Calculated properties

- GaIr4Mn2Li (space group R-3m, no. 166): r2SCAN meta-GGA magnetisation μ_0M computed with the r²SCAN functional 0.00 T
- OsAgCa3O6 (space group R-3c, no. 167): r2SCAN meta-GGA magnetisation μ_0M computed with the r²SCAN functional 0.00 T
- WMnKF6 (space group Pmmm, no. 47): r2SCAN meta-GGA magnetisation μ_0M computed with the r²SCAN functional 0.00 T
- Fe2IrH (space group P-3m1): r2SCAN meta-GGA magnetisation μ_0M computed with the r²SCAN functional 0.00 T
- RuCsCl6 (space group R-3m, no. 166): r2SCAN meta-GGA magnetisation μ_0M computed with the r²SCAN functional 0.00 T
- ThFe3Al2 (space group Cmmm): r2SCAN meta-GGA magnetisation μ_0M computed with the r²SCAN functional 0.84 T, self-consistent r2SCAN anisotropy field 7.6 T, theoretical limit of the maximum energy product (self-consistent r2SCAN) 140 kJ/m³, magnetic hardness parameter κ (self-consistent r2SCAN) 2.13
- CrIBr2 (space group C2/m, no. 12): r2SCAN meta-GGA magnetisation μ_0M computed with the r²SCAN functional 0.30 T
- dirubidium manganese tetrachloride (Rb2MnCl4) (space group I4/mmm, no. 139): r2SCAN meta-GGA magnetisation μ_0M computed with the r²SCAN functional 0.00 T
- Ir3Fe (space group P63/mmc, no. 194): r2SCAN meta-GGA magnetisation μ_0M computed with the r²SCAN functional 0.00 T
- rhombohedral bismuth iron oxide (space group R3c, no. 161): r2SCAN meta-GGA magnetisation μ_0M computed with the r²SCAN functional 0.00 T
- MoMnKF6 (space group Pmmm, no. 47): r2SCAN meta-GGA magnetisation μ_0M computed with the r²SCAN functional 0.00 T
- CaMn3GeO8 (space group Cm): r2SCAN meta-GGA magnetisation μ_0M computed with the r²SCAN functional 0.08 T